Computed values

| Compound | Space group | Case | Method | Remark | Result |
|---|---|---|---|---|---|
| a-InGaZnO4 | - | O atom (neighbours Ga at 1.88 Å (which has 3 O), Zn at 2.00 Å (4 O), Zn at 2.07 Å (4 O), In at 2.29 Å (6 O); 2.72 Å from the defect) at an O vacancy (charge +1; the missing O was bonded to 1 In, 1 Ga and 2 Zn; nearest metals Ga at 1.9 Å, Zn at 2.3 Å, In at 2.4 Å, Zn at 2.4 Å and In at 3.6 Å) | r2SCAN | a learned potential made the glass; it may ionize in a larger cell; this form is never the stable one in HSE06 | spin-up minus spin-down s-electron count in the atomic PAW sphere 0.010 electrons; p-orbital spin population in the atom's PAW sphere 0.057 electrons |
| (0001) face of low quartz (α-SiO2), terminated by geminal silanols at 9.7 per nm² | - | surface O atom (bonded to H, and to C of the adsorbate; accepting an H bond from O, donating an H bond to O; 0.6 Å above the adsorbate-free surface's top heavy atom) beside reacted CH2 (turned into CH3O (with OH from the slab, on Si)), coverage 0.70 per nm² | r²SCAN ΔSCF on r²SCAN+rVV10 geometries | its lab check passed, but had no case like this; other products may be lower | O 1s binding energy (referenced to the vacuum level of the adsorbate-free surface, calibrated to one measured line) 538.60 eV; ΔEB(O 1s) relative to the substrate line 0.59 eV; O 1s initial-state shift vs. the substrate line 0.20 eV; relaxation contribution to the O 1s chemical shift with respect to the substrate peak 0.39 eV |
| zinc-blende SiGe | F-43m | B on Si's site next to a vacancy of Si, an ordered alloy, charge -1, spin 1, about Cs symmetry, nucleus: Si with 4 Ge at 2.40 to 2.41 Å, 6.19 Å from the atom with the most spin, mean of 2 alike | PBEsol on HSE06 geometries | - | site spin magnetisation (Voronoi-cell integration) 0.018 electrons |
| appearance of Cl⁺ from gaseous CrO2Cl2 under electron impact (co-products: CrO2Cl + 2 e⁻) | - | - | ωB97M-V//ωB97X-D3(BJ) | not checked against measurements; unsure, as CCSD(T) disagrees; the double hybrid and the other functionals disagree | thermodynamic energy threshold E_thr at 0 K 15.72 eV |